Computed values

crystal, symmetry, case, functional, remark, result
BiPO₄, #15, -, G₀W₀@r2SCAN (with r2SCAN's spin-orbit coupling added), -, computed least direct gap by G0W0 with spin-orbit coupling 4.79 eV; computed excess of the least direct gap over the band gap by G0W0 with spin-orbit coupling 0.03 eV
Cd₂BaLi₂Ge₂, #166, -, r2SCAN meta-GGA, -, volume 22.9 Å³/atom
Y2O2S, P63/mmc, temperature: 300, Boltzmann equation in r2SCAN, -, "mean lattice thermal conductivity in r2SCAN at 300 K 15.4 W/(m K); lattice thermal conductivity in its worst direction at 300 K by the Boltzmann equation in r2SCAN 11.65 W/(m K); ratio of the best direction's lattice thermal conductivity to the worst's at 300 K by the Boltzmann equation in r2SCAN 1.48; mean width of the phonons, as a share of their frequency, at 300 K by the Boltzmann equation in r2SCAN 1.0 %; share of the lattice thermal conductivity that is tunnelling between modes at 300 K by the Boltzmann equation in r2SCAN 1 %"
Ba₂B₆O₁₃H₄, #4, -, r2SCAN meta-GGA, without LO-TO splitting, highest zone-center phonon frequency 3695 cm-1
Cd₂K, #74, -, r2SCAN meta-GGA, -, net magnetic moment 0.00 μB/atom
BeN₃Br, #12, -, r2SCAN+rVV10, -, static dielectric constant 4.5
SnLiRbO₂, #12, -, r2SCAN meta-GGA, -, mean electron effective mass 0.95 m_e
ZnCu₂Zr, #225, element: Zn, "PBEsol, harmonic", -, root-mean-square displacement of Zn along one axis at 298 K by PBEsol 0.087 Å
PdMg₆, #139, -, "r2SCAN, for the best-conducting or the mean polarisation", -, energy of the lowest plasmon for the best-conducting or the mean polarisation 10.81 eV
AuRb₂As, #63, -, r2SCAN+rVV10, -, volume 31.8 Å³/atom
Ga₅CdPt₃, #156, -, "a learned potential, on a structure that the potential relaxed and DFT didn't", -, "volume by a learned potential, on a structure that it relaxed and DFT didn't 17.85 Å³ per atom; formation energy by a learned potential, on a structure that it relaxed and DFT didn't -0.531 eV per atom; energy above rivals by a learned potential, on a structure that it relaxed and DFT didn't 53 meV per atom"
CdBaAs₂O₇, #2, -, G₀W₀@r2SCAN (with r2SCAN's spin-orbit coupling added), -, computed least direct gap by G0W0 with spin-orbit coupling 5.62 eV; computed excess of the least direct gap over the band gap by G0W0 with spin-orbit coupling 0.08 eV